formula, symmetry, system, theory, result
tetragonal LaSbTe, P4/nmm, -, r2SCAN+rVV10, net magnetization 0.00 Bohr magnetons per atom
CuCd2GaTe4, I-42m, (110) surface, r²SCAN, specific surface energy 0.30 J/m²
YCuTe2, P3m1, -, r²SCAN, atomic volume 28.2 Å³/atom
monoclinic SrHfGeO₅, C2/c, neutral O monovacancy (V_O), r²SCAN, M_tot(with vacancy) − M_tot(pristine) 0.00 μB